DFT results

monoclinic Zr8GeSi7 (#5); r2SCAN; mean atomic volume 18 Å3/atom
trigonal V3Se3I (#156); r²SCAN+D4; barrier height for layer gliding 1.48 meV/Å²